{"compound": "Ru(0001), with a quarter layer of O in hcp hollows (2×2)", "system": "surface Ru atom (bonded to 9 Ru, and to F of the adsorbate; 1.2 Å below the adsorbate-free surface's top heavy atom; one of 4 alike) beside the adsorbed product of the step WF6 → WF5* + F*, coverage 0.99 per nm²", "method": "PBEsol ΔSCF on r2SCAN+rVV10 geometries", "remark": "its lab check passed, but had no case like this; the product may have lower forms", "Ru 3d5/2 binding energy (referenced to the Fermi level, calibrated to one measured line) [eV]": 279.77, "Ru 3d5/2 BE shift from the substrate signal [eV]": -0.23}